Calculations on tetragonal Al3 Cu1 P2 Te2 (space group P4̄m2) with PBEsol yield a second-order elastic constant C33 of 97.86 GPa, a second-order elastic constant C44 of 41.37 GPa, a Poisson's ratio from the Hill-averaged bulk and shear moduli of 0.301, a longitudinal acoustic velocity (polycrystalline average) of 5.308 km/s, a shear sound speed (polycrystalline) of 2.832 km/s and a Debye characteristic temperature from elastic data of 329.1 K.
With HSE06, we obtain for tetragonal VCuZn₆ intermetallic (space group P4/mmm) a second-order elastic constant C33 of 136.4 GPa, a second-order elastic constant C44 of 78.88 GPa, a Poisson's ratio from the Hill-averaged bulk and shear moduli of 0.279, a longitudinal acoustic velocity (polycrystalline average) of 4.840 km/s, a shear sound speed (polycrystalline) of 2.680 km/s and a Debye characteristic temperature from elastic data of 369.7 K.
With HSE06, we obtain for Rb2AgIrCl6 (space group I4/m) a second-order elastic constant C33 of 27.26 GPa, a second-order elastic constant C44 of 5.92 GPa, a Poisson's ratio from the Hill-averaged bulk and shear moduli of 0.395, a longitudinal acoustic velocity (polycrystalline average) of 2.864 km/s, a shear sound speed (polycrystalline) of 1.193 km/s and a Debye characteristic temperature from elastic data of 135.1 K.
Calculations on Pt3O8 (space group R-3) with PBEsol yield a second-order elastic constant C33 of 292.0 GPa, a second-order elastic constant C44 of 103.8 GPa, a Poisson's ratio from the Hill-averaged bulk and shear moduli of 0.229, a longitudinal acoustic velocity (polycrystalline average) of 5.075 km/s, a shear sound speed (polycrystalline) of 3.010 km/s and a Debye characteristic temperature from elastic data of 452.8 K.
With PBEsol, we obtain for tetragonal zirconium palladium arsenide (Zr₂PdAs₃) (space group P4̄m2) a second-order elastic constant C33 of 195.6 GPa, a second-order elastic constant C44 of 25.65 GPa, a Poisson's ratio from the Hill-averaged bulk and shear moduli of 0.353, a longitudinal acoustic velocity (polycrystalline average) of 4.966 km/s, a shear sound speed (polycrystalline) of 2.366 km/s and a Debye characteristic temperature from elastic data of 300.7 K.
Calculations on Hf2Ta3Rh (space group R-3m) with PBEsol yield a second-order elastic constant C33 of 297.3 GPa, a second-order elastic constant C44 of 80.43 GPa, a polarization-averaged intraband plasma energy of 3.368 eV, a Drude ħω_p (ab-plane component) of 3.070 eV, an ωp ∥ c of 3.896 eV and a product of resistivity and electron mean free path, averaged over directions of 19.97 10⁻¹⁶ Ω m².
Calculations on Rh2Ga2Sn (space group P-3m1) with PBEsol yield a second-order elastic constant C33 of 269.5 GPa, a second-order elastic constant C44 of 21.14 GPa, a Poisson's ratio from the Hill-averaged bulk and shear moduli of 0.374, a longitudinal acoustic velocity (polycrystalline average) of 4.551 km/s, a shear sound speed (polycrystalline) of 2.043 km/s and a Debye characteristic temperature from elastic data of 267.9 K.
With PBEsol, we obtain for YScCS (space group R3m) a second-order elastic constant C33 of 224.5 GPa, a second-order elastic constant C44 of 92.28 GPa, a Poisson's ratio from the Hill-averaged bulk and shear moduli of 0.218, a longitudinal acoustic velocity (polycrystalline average) of 7.208 km/s, a shear sound speed (polycrystalline) of 4.329 km/s and a Debye characteristic temperature from elastic data of 559.5 K.
Calculations on rhombohedral Bi1 Cd2 Li2 P1 (space group R3m) with PBEsol yield a second-order elastic constant C33 of 89.29 GPa, a second-order elastic constant C44 of 24.43 GPa, a Poisson's ratio from the Hill-averaged bulk and shear moduli of 0.283, a longitudinal acoustic velocity (polycrystalline average) of 3.587 km/s, a shear sound speed (polycrystalline) of 1.974 km/s and a Debye characteristic temperature from elastic data of 233.1 K.
With PBEsol, we obtain for LiGaSe2 (space group P-4m2) a second-order elastic constant C33 of 55.27 GPa, a second-order elastic constant C44 of 15.36 GPa, a Poisson's ratio from the Hill-averaged bulk and shear moduli of 0.322, a longitudinal acoustic velocity (polycrystalline average) of 3.856 km/s, a shear sound speed (polycrystalline) of 1.976 km/s and a Debye characteristic temperature from elastic data of 232.5 K.
With HSE06, we obtain for tetragonal NaRhGa intermetallic (space group P4/nmm) a second-order elastic constant C33 of 35.98 GPa, a second-order elastic constant C44 of 5.25 GPa and a Poisson's ratio from the Hill-averaged bulk and shear moduli of 0.285.
Calculations on BaGa2Se4 (space group I4/m) with PBEsol yield a second-order elastic constant C33 of 54.42 GPa, a second-order elastic constant C44 of 1.51 GPa and a Poisson's ratio from the Hill-averaged bulk and shear moduli of 0.344.
Calculations on Ti6Al2N (space group P-3m1) with PBEsol yield a second-order elastic constant C33 of 277.4 GPa, a second-order elastic constant C44 of 50.07 GPa, a Poisson's ratio from the Hill-averaged bulk and shear moduli of 0.389, a longitudinal acoustic velocity (polycrystalline average) of 6.334 km/s, a shear sound speed (polycrystalline) of 2.696 km/s and a Debye characteristic temperature from elastic data of 369.8 K.
With PBEsol, we obtain for Nb6VZn (space group I4/mmm) a second-order elastic constant C33 of 248.0 GPa, a second-order elastic constant C44 of 28.08 GPa, a Poisson's ratio from the Hill-averaged bulk and shear moduli of 0.396, a longitudinal acoustic velocity (polycrystalline average) of 5.199 km/s, a shear sound speed (polycrystalline) of 2.160 km/s and a Debye characteristic temperature from elastic data of 285.3 K.
Calculations on Au3Pd2In (space group P-6m2) with PBEsol yield a second-order elastic constant C33 of 274.0 GPa, a second-order elastic constant C44 of 47.88 GPa, a polarization-averaged intraband plasma energy of 6.458 eV, a Drude ħω_p (ab-plane component) of 6.756 eV, an ωp ∥ c of 5.816 eV and a product of resistivity and electron mean free path, averaged over directions of 10.59 10⁻¹⁶ Ω m².
Calculations on hexagonal titanium zinc indium carbide (Ti₄ZnInC₂) (space group P6̄m2) with HSE06 yield a second-order elastic constant C33 of 252.8 GPa, a second-order elastic constant C44 of 62.68 GPa, a Poisson's ratio from the Hill-averaged bulk and shear moduli of 0.231, a longitudinal acoustic velocity (polycrystalline average) of 6.706 km/s, a shear sound speed (polycrystalline) of 3.968 km/s and a Debye characteristic temperature from elastic data of 539.3 K.
Calculations on Ru2SiP (space group P4/mmm) with PBEsol yield a second-order elastic constant C33 of 442.7 GPa, a second-order elastic constant C44 of 132.4 GPa, a polarization-averaged intraband plasma energy of 6.187 eV, a Drude ħω_p (ab-plane component) of 6.472 eV, an ωp ∥ c of 5.574 eV and a product of resistivity and electron mean free path, averaged over directions of 9.247 10⁻¹⁶ Ω m².